Simulation summary

| Crystal | System | Theory | Remark | Mean absolute ⁷¹Ga quadrupolar coupling constant C_Q over 24 sites where that atom is Ga [MHz] | Lowest gallium-71 quadrupolar coupling magnitude C_Q across 24 sites where the atom is gallium [MHz] | Largest magnitude of the ⁷¹Ga quadrupole coupling constant C_Q over 24 sites where the metal is Ga [MHz] | Standard deviation (1σ) of the magnitude of the ⁷¹Ga quadrupolar coupling constant C_Q over 24 sites where that atom is Ga [MHz] | Mean abs. C_Q(⁷¹Ga), 13 GaO_3H_1 sites [MHz] | Mean abs. C_Q(⁷¹Ga), 10 GaO_4H_1 sites [MHz] |
|---|---|---|---|---|---|---|---|---|---|
| InGaZnO4 in the amorphous phase | nearest metal to an H on metal at an O vacancy holding one H (charge -1; with two electrons trapped on metals) | HSE06 on r2SCAN geometries | such values missed their lab check; a learned potential made the glass; most sites may ionize in a larger cell; some sites aren't minima in HSE06; some sites include a lasting rearrangement of the glass; most sites are probably less stable than at charge +1 | 20.9 | 8.1 | 37.0 | 8.1 | 21.5 | 20.4 |